Simulation summary

[RPBE//r2SCAN+rVV10] α-cristobalite SiO2(101) surface with 4.9 single silanol groups/nm², reaction O-Si(OEt)3* + H2 → O-SiH(OEt)2* + EtOH (co-reactant's ligand exchange; following O-H* + Si(OEt)4 → O-Si(OEt)3* + EtOH; the grafted Si is bonded to one O of the surface), 1.63 nm² supercell (remark: not checked against measurements): energy change on reactant adsorption (adsorbed minus separated) = 0.03 eV, E_rxn (non-interacting reactants to non-interacting products) = 0.76 eV, relative energy of the adsorbed product state before desorption (separated reactants = 0) = 0.77 eV, volatile by-product desorption energy = -0.02 eV